First-principles data

Cs2KZrOBr5 [I4mm] / HSE / mean atomic volume: 36.3 Å³ per atom
Ti3Si [Pm-3n] / SevenNet-0 (machine-learned potential) / mean atomic volume: 15.5 Å³ per atom